First-principles data

When the rock-salt tantalum(IV) carbide(001) surface (11.1 Å film) is calculated with r2SCAN+rVV10 (remark: doubtful: it includes the strain energy of another functional's geometry), the surface energy is 2.0 J/m². Experimentally, TaC (phase not stated) has a mean surface energy of 1.29 J/m² (1373 K).
When the Mo2V6Nb(001) surface in C2/m (8.7 Å film) is calculated with HISS (remark: doubtful: it includes the strain energy of another functional's geometry), the surface energy is 2.9 J/m².
When Zn substituting for Cu (site 1 of 3) in Cu3Mo2O9 in P-1 (1 in 6) is calculated with r2SCAN meta-GGA, the theoretical widest gap near the Fermi level is 1.093 eV and the theoretical gap between filled and empty levels is 1.093 eV.
We ran DFT (PBEsol) on the CdLi2Ge(110) surface in Fm-3m (4.5 Å film) and found that its surface energy is 0.5 J/m².
We ran optB86b-vdW on Re at the Al position in 2H-silver aluminium oxide (1 in 8) (remark: doubtful: the moment doesn't fit the electron count, so bands are partly filled on this k-mesh) and found that its net spin moment of the cell is 2.419 μB and its largest spin moment on one atom is 2.046 μB.
We ran DFT-LDA on the Ti6NO(10-10) surface in P-31c (8.9 Å film) and found that its work function is 2.7 eV.
When CuLiBaAs2 in P4/nmm is calculated with MS0, the density of states within about 0.4 eV of the Fermi level is 0.373 states/eV per atom.
We ran r2SCAN meta-GGA on a neutral O interstitial in MoBaSbO6 in P312 (27-atom cell) and found that its density of states within about 0.4 eV of the Fermi level is 0.108 states/eV per atom.
When Sn3Ag8 in C2/m is calculated with TASK, the density of states within about 0.4 eV of the Fermi level is 0.275 states/eV per atom.
When the AlIn3As4(11-20) surface in P3m1 (10.5 Å film) is calculated with optPBE-vdW, the ionization potential is 5.2 eV.
We ran r2SCAN meta-GGA on Al4Cu4Mo3 in Cm and found that its lattice constant a is 9.075 Å, its lattice constant b is 3.628 Å and its lattice constant c is 9.692 Å.
When TiZrHf2S8 in P3m1 is calculated with GW (G0W0@r2SCAN), the theoretical widest gap near the Fermi level is 1.504 eV and the theoretical gap between filled and empty levels is 1.504 eV.
When Ni substituting for Co in CoCuF6 in R-3 (1 in 4) is calculated with r2SCAN meta-GGA (remark: doubtful), the lattice constant a is 4.909 Å, the lattice constant c is 13.12 Å, the mean distance from the doped site to its 6 nearest neighbours is 1.836 Å and the change in volume per atom is -1.313 %.
We ran LAK on NbTaC in Pmc21 (remark: doubtful: it includes the strain energy of another functional's geometry) and found that its energy of mixing from Nb2C and Ta2C in the Pnma structure is 0.308 meV/atom.
When a slab cut parallel to the (101) plane of PtNb2 (about 12 Å thick, with Ta for the outermost Nb) is calculated with HSE06 hybrid DFT, the density of states within about 0.2 eV of the Fermi level is 0.789 states/eV per atom.
We ran DFT (PBEsol) on a neutral vacant O site in Cu2Sr5O8 in I4/mmm (45-atom cell) (remark: doubtful) and found that its net spin moment of the cell is 0.445 μB and its largest spin moment on one atom is 0.226 μB.
When the Zn2Ca2SrSi2(11-20) surface in R-3m (4.2 Å film) is calculated with HSE12s, the theoretical band gap is 0.0 eV.
When the (101) surface of Fe2Pt3Ni in P4/mmm (10.4 Å film) is calculated with DFT (PBEsol), the theoretical band gap is 0.0 eV.
We ran HSE06 hybrid DFT on Cd2BeMg3Se6 in P1 and found that its energy of formation is -1.1 eV per atom.
When a neutral Au-on-Ca antisite in CaPtAuAl2 in P4/nmm (30-atom cell) is calculated with DFT (PBEsol), the density of states within about 0.4 eV of the Fermi level is 0.460 states/eV per atom.
When the AuMg2Sr(110) surface in Cmcm (8.2 Å film) is calculated with r2SCAN meta-GGA, the surface energy is 0.8 J/m².
When the AgNa4I5(11-20) surface in R-3m (8.9 Å film) is calculated with DFT-LDA, the electron affinity is 2.6 eV.
When the Ga2Zn2Y(100) surface in P4/nmm (4.1 Å film) is calculated with DFT (PBEsol), the surface energy is 1.2 J/m².
We ran HSE06 hybrid DFT on CrCuBaS3 in P21/m and found that its largest spin moment on one atom is 3.003 μB.